Computed values

compound, space group, system, theory, remark, result
(100) HgTlCl surface, P4/nmm, 6.5 Å film, r²SCAN+SOC, -, ionisation energy 5.58 eV
Au, Fm-3m, "substitutional Na, 1 in 27", r²SCAN+SOC, doubtful, DOS within ~0.4 eV of E_F 0.283 states/eV per atom
(11-20) Sc2N surface, P63mc, 6.4 Å film, DFT (r2SCAN), -, DOS within ~0.2 eV of E_F 1.052 states/eV per atom
Ba5Sr4Ca4, P-1, "Y substituting for Sr, 1 in 8", hybrid DFT (HSE06), -, DOS within ~0.4 eV of E_F 1.173 states/eV per atom
Mg3Y3Ir2Au, -, "(10-10) film, about 13 Å thick (on the ordered crystal's own axes)", HSE12s, -, calculated E_gap 0.00 eV
Mg4Pd9AuP4, Cm, close pair, r²SCAN+D3(BJ)-ATM+SOC, doubtful: it includes the strain energy of another functional's geometry, defect pairing energy (negative when pairing is favourable) 0.772 eV
LaAt3, -, "substitutional Br impurity at the At site (2-fold site) in a sheet, 1 in 24", HISS, -, electron affinity 3.43 eV
In3Ga4AlAs8, Pm, -, DFT-LDA, -, mean atomic volume 24.2 Å3/atom
MgZr6Sn, P-6m2, "neutral Sn self-interstitial, 24-atom cell", DFT-LDA, -, DOS within ~0.4 eV of E_F 1.044 states/eV per atom
InGaAl4As6, Cm, -, PET-OMAD-S (machine-learned potential), -, excess enthalpy over a mechanical mixture of Imm2 InAl2As3 and Imm2 GaAl2As3 2.774 meV/atom
K2SnZrSe4, P2/m, "neutral Se interstitial, 32-atom cell", DFT-LDA, -, calculated HOMO-LUMO gap 0.108 eV
(100) BeZn2Te3 surface, Imm2, 4.2 Å film, hybrid DFT (HSE06), -, calculated E_gap 3.33 eV
IrNi2AgO6, R3, "substitutional F impurity at the O site (4-fold site), 1 in 24", DFT (r2SCAN), doubtful, DOS within ~0.4 eV of E_F 0.462 states/eV per atom; spin polarization ratio near the Fermi energy 11.65 %; net spin magnetisation per cell 8.546 μB; maximum local spin moment 1.548 μB
InGa2AlP4, Pmm2, "substitutional Zn impurity at the In site, 1 in 4", hybrid DFT (HSE06), -, calculated largest gap near E_F 2.031 eV; calculated HOMO-LUMO gap 0.000 eV
Ta3NbRu2, Amm2, -, MACE-MPA-0 (machine-learned potential), -, K_0 263 GPa
(110) FeAl surface, Imma, 9.6 Å film, DFT-LDA, doubtful: it includes the strain energy of another functional's geometry, γ_surf 2.59 J m⁻²
Pt7Sn3, C2/m, "(100) surface, 22.8 Å film", HISS, -, workfunction 4.62 eV
(001) AgNO3 surface, P21212, 5.1 Å film, DFT (PBEsol), -, calculated E_gap 2.46 eV
Au3NbTe4, P-43m, "Cd substituting for Au, 1 in 12", DFT (r2SCAN), -, average bond length at the dopant site (4 nearest neighbors) 2.797 Å; change in average atomic volume 2.061 %
HfNb2VN4, P3m1, -, PBEsol+DMFT, -, largest long-lived d-shell local moment in the paramagnetic state 0.182 μB; largest instantaneous d-shell moment m_inst 1.731 μB
MnCoCuNi, Pmmm, -, DFT (PBEsol), -, net magnetic moment μ 1.11 Bohr magnetons per atom
NdIrSi3, I4mm, -, DFT (PBEsol), -, DOS within ~0.2 eV of E_F 1.096 states/eV per atom; spin polarization ratio near the Fermi energy 74.42 %; maximum local spin moment 3.167 μB
Pt12HfIn7, P3m1, middle pair, optB88-vdW, doubtful: it includes the strain energy of another functional's geometry, defect pairing energy (negative when pairing is favourable) -0.685 eV
HfPt2Si2, I4/mmm, -, vdW-DF-C09, -, DOS within ~0.2 eV of E_F 0.554 states/eV per atom